With ωB97M-V//PBE0-D3(BJ), we obtain for the gas-phase reaction PH2(NEtMe) → PH2(NHMe) + C2H4 (remark: not checked against measurements) a ΔH^‡(298 K), single step of 288.0 kJ/mol, a single-step Gibbs free energy barrier at 298 K and 1 bar of 289 kJ/mol, a single-step Gibbs free energy barrier at 500 K and 1 bar of 289 kJ/mol and a single-step Gibbs free energy barrier at 700 K and 1 bar of 290 kJ/mol.

With r²SCAN-D4//PBE0-D3(BJ), we obtain for the gas-phase reaction AsH2(iBu) → AsH + isobutane (remark: not checked against measurements; the products need a change of spin) a ΔH^‡(298 K), single step of 194.4 kJ/mol.

Calculations on the gas-phase reaction B(nPr)3 → BH(nPr)2 + propene with PBE0-D3(BJ)//ωB97M-V (remark: the same calculation in ωB97M-V missed its lab check; the saddle lies below the separated products) yield a ΔH^‡(298 K), single step of 115.8 kJ/mol.

With CCSD(T)//PBE0-D3(BJ), we obtain for the gas-phase reaction SiF3(NEt2) → SiF3(NHEt) + C2H4 (remark: not checked against measurements) a ΔH^‡(298 K), single step of 311.1 kJ/mol.

With ωB97M(2)//PBE0-D3(BJ), we obtain for the gas-phase reaction BH2(NEtMe) → BH2(NHMe) + C2H4 (remark: not checked against measurements) a ΔH^‡(298 K), single step of 370.5 kJ/mol.

Calculations on the bimolecular oxidative-addition reaction between Ni(PF$_{3}$)$_{3}$(g) and HCl(g) producing NiHCl(PF$_{3}$)$_{3}$(g) with r²SCAN-D4//ωB97X-D3(BJ) (remark: the same calculation in ωB97M-V missed its lab check on activation energies) yield an activation enthalpy at 298 K relative to the separated reactants on the singlet surface of -23.4 kJ/mol.

With CCSD(T)//ωB97X-D3(BJ), we obtain for the gas-phase abstraction pathway from SiCl$_{4}$ + H to SiCl$_{3}$ + HCl (remark: the same calculation in ωB97M-V missed its lab check on activation energies) an activation enthalpy at 298 K relative to the separated reactants on the doublet surface of 84.3 kJ/mol.

With PBE0-D3(BJ)//ωB97X-D3(BJ), we obtain for the gas-phase reaction Al(CH3CH(CH3)O)(CH3)2 + B(OH)(OSiH3)2 → Al(OB(OSiH3)2)(CH3CH(CH3)O)(CH3) + CH4 (second reactant: a molecular model of boron's hydroxyl; surface modeled: silica) (remark: not checked against measurements) an activation enthalpy at 298 K relative to the separated reactants on the singlet surface of -21.1 kJ/mol.